First-principles data

Crystal; Space group; System; Functional; Remark; Calculated band gap E_g [eV]
Y3CuSe6; P-1; -; HISS; doubtful; 0.43
Ga3Al4P6As; R3m; +1.2% biaxial strain in the (0001) plane; optB88-vdW; -; 1.30
AuSe2Br6; P-1; at 3 GPa; LDA; -; 0.00
Ta3PdAu2; P4/mmm; on the lattice of Ta3PdPt2; HSE06; -; 0.00
Ga2Al8P4Sb5As; C2; -; HSE06; -; 1.41
ordered Mo0.5W0.5Cr5; P-1; -; HISS; -; 0.00
YCu2Sn2; P4/nmm; -1% biaxial strain in the (001) plane; LDA; -; 0.00
LaCuV2O7Cl; P4/mmm; on the lattice of LaCuTa2O7Cl; PBEsol; -; 0.00